First-principles data

- (10-10)-oriented Cu2Si surface (P-62m, no. 189), 15.9 Å thick film: r2SCAN meta-GGA E_surf 1.2 J m⁻²